First-principles data

formula, symmetry, system, method, remark, result
Tl₂WO₆, P4₂/mnm, -, r2SCAN, -, volume 13 Å³ per atom
LiZr₃Pd₂N, Fd3̄m, -, r2SCAN, -, formation energy per atom -0.9 eV per atom
SrBeF₄, I4₁/amd, -, r2SCAN, -, density ρ 3.48 g/cc; signed distance to the hull of all other phases (positive above) 28 meV atom⁻¹; cohesion energy 5.42 eV per atom
NbOF₃ (100), Imm2, -, r2SCAN+rVV10, -, ionisation potential from a semi-local functional 10.02 eV; semilocal EA 5.99 eV
Ca11LaYPd11F72, P1, -, r2SCAN, -, formation energy per atom -2.7 eV per atom
MgMnSc4Se8, F-43m, -, r2SCAN, the magnetic order is undecided, net spin moment 0.4 μB/atom
UTe₁₅O₄₈, R3̄, -, r2SCANh, -, theoretical energy gap including spin-orbit interaction 2.73 eV; density ρ 6.51 g/cc; signed distance to the hull of all other phases (positive above) 11 meV atom⁻¹
ReAsS, Pmn21, -, r2SCAN, -, volume 16 Å³ per atom
CsCdScSeS2, Cmc21, -, HSE06, -, theoretical bandgap energy 3.1 eV
Ti(SO₄)(SeO₃), P3̄, -, r2SCAN+rVV10, -, elastic shear modulus 29 GPa; E-modulus 69 GPa
BeSi16C13N2, Pm, -, r2SCAN, -, volume 10 Å³ per atom
BaPtSb, I4₁md, -, r2SCAN, -, bulk modulus 68 GPa
B₁₅PN₁₆, R3m, -, HSE06+D3, -, volume 10 Å³ per atom
Cu₂ClF₃, Cmc2₁, -, HSE06+D3, -, volume 14 Å³ per atom
KPdVO₄, P4/n, -, r2SCAN+rVV10, -, volume 17 Å³ per atom
ZnBeSi2N4, I-4, B on Si's site, "r2SCAN, against HSE06's band edges", -, depth of the donor charge transition level from the CBM 3.90 eV; energy separation between the deepest defect level and the nearest band edge 1.37 eV; acceptor transition level of the dopant relative to the valence-band maximum 1.37 eV